DFT results

Q: What does PBEsol give for Hf2ZrTi3N6 (C2/m, #12) (at 12 GPa)?
A: The calculated bandgap is 0.00 eV.

Q: What does GW (G₀W₀@PBE) give for NaLa2RbTe4 (P2/m)?
A: The calculated bandgap is 2.31 eV.

Task: estimate the HSE06 result for PdInSb (Fmmm, #69).
Answer: calculated bandgap 0.00 eV

When AgBr (Fm-3m) is measured, the band gap is 2.6 eV (NaCl structure, 298 K).
Q: What does HSE06 give for rock-salt AgBr (Fm-3m, #225)?
A: The calculated bandgap is 1.85 eV.

Q: What does SCAN0 give for HBr phase III?
A: The calculated bandgap is 7.02 eV.

Task: estimate the B3LYP result for SrGeTeO6 (P312, #149).
Answer: calculated bandgap 5.35 eV

Task: estimate the BEEF-vdW result for NaAgTe (P4/nmm, #129).
Answer: calculated bandgap 0.49 eV

Q: What does evGW0@r2SCAN give for CdAlSbSe (R3m)?
A: The calculated bandgap is 1.53 eV.

Task: estimate the HSE06 result for Ga5NP4 (Imm2, #44).
Answer: calculated bandgap 1.08 eV

Q: What does rSCAN give for Sc4InGaN6 (P2/m, #10)?
A: The calculated bandgap is 1.28 eV.

Q: What does r²SCAN give for Ti2VSi2 (P4/mbm) (+1% uniaxial strain along [110])?
A: The calculated bandgap is 0.00 eV.

Task: estimate the r2SCAN+D3(BJ) result for Sb2SSeTe (P21/m, #11).
Answer: calculated bandgap 0.30 eV

Task: estimate the HSEsol result for Zr2CoIr3In2 (C222, #21) ((010) biaxial strain, ε∥ = +3%, ε⊥ = 0).
Answer: calculated bandgap 0.00 eV

Task: estimate the r²SCAN result for Hf2TiN (Cmmm, #65).
Answer: calculated bandgap 0.00 eV

Q: What does HSE06 give for Sc2InN3 (C2/m, #12)?
A: The calculated bandgap is 1.93 eV.

Task: estimate the MS-PBEl result for Cs2BiOF5 (I4mm, #107).
Answer: calculated bandgap 2.23 eV

In the lab, ZnTe (F-43m) shows a band gap of 2.25 eV (zinc blende).
Q: What does evGW0@r2SCAN give for sphalerite ZnTe?
A: The calculated bandgap is 2.55 eV.

Task: estimate the HSE06 result for TiAl3Co4 (Im-3m, #229).
Answer: calculated bandgap 0.00 eV

Q: What does HSEsol give for PbGe4S2Se3 (R3m, #160)?
A: The calculated bandgap is 0.59 eV.

Q: What does PBEsol+DMFT give for Sc3IrRh2Ga3 (P-62m, #189)?
A: The calculated bandgap is 0.00 eV.

Task: estimate the PBEsol result for WAl3 (P4/mmm, #123).
Answer: calculated bandgap 0.00 eV

Task: estimate the DD-RSH-CAM result for MgHgSe2 (P3m1).
Answer: calculated bandgap 1.32 eV

Q: What does HSE06 give for In2Au4PBi (I4/mmm, #139) (remark: doubtful: it relaxed to a cell whose proportions differ from the given one's by over 8%)?
A: The calculated bandgap is 0.00 eV.

Task: estimate the HSE06 result for Ta2W4Mo (R-3m, #166) (under uniaxial strain of +1.6% in the [0001] direction).
Answer: calculated bandgap 0.00 eV

Q: What does HSE06 give for Li2InGaSe4 (I-4) (+3% uniaxial strain along [001])?
A: The calculated bandgap is 2.83 eV.

Task: estimate the HSE06 result for PdSeO4 (C2/c, #15) ([100] axis strained by +3.6%, remaining dimensions unchanged).
Answer: calculated bandgap 3.28 eV

Q: What does HSE06 give for Cu2CdSiO4 (C2/m, #12) (using the Cu2ZnSiO4 cell parameters)?
A: The calculated bandgap is 2.48 eV.

Q: What does HSE06 give for MgHgS2 (P-4m2)?
A: The calculated bandgap is 1.98 eV.

Q: What does r2SCANh give for InGaAl2Sb4 (P-4m2)?
A: The calculated bandgap is 1.25 eV.

Task: estimate the PBEsol+DMFT result for ZrNbAl4 (F-43m, #216) (under biaxial strain of -0.5% in the (001) plane).
Answer: calculated bandgap 0.00 eV

Q: What does LAK give for MgTiRhGa (F-43m, #216)?
A: The calculated bandgap is 0.89 eV.

Task: estimate the HSE12 result for CoPt2Cu (C2/m, #12).
Answer: calculated bandgap 0.00 eV